Simulation summary

| compound | system | method | remark | shortest bond length O-Al [Å] | longest bond length O-Al [Å] |
|---|---|---|---|---|---|
| clean a-Al2O3 slab | surface O atom (bonded to 3 Al; 1.3 Å below the adsorbate-free surface's top heavy atom) beside intact adsorbed PH3, coverage 0.90 per nm² | r2SCAN+rVV10 | one small patch, and a learned potential made the glass | 1.71 | 2.04 |